Calculated properties

Within r²SCAN, a chromium atom occupying a gallium lattice site in monoclinic Ga2O3 (octahedral Ga site, neutral, 3 unpaired electrons) is found to have a chromium–oxygen distance for the 3 closest oxygen neighbors of 1.97 Å, a force constant k of the Cr–O stretch (3 nearest O atoms) of 6.8 eV/Å², an interatomic distance r(Cr–O) to the 4th closest O atom of 2.00 Å, a spring constant along the line from chromium to the 4th closest oxygen atom of 5.2 eV/Å², a d(Cr–O) for the 5th–6th nearest O atoms of 2.04 Å and a radial spring constant between chromium and the 5th to 6th closest oxygen atoms of 3.6 eV/Å².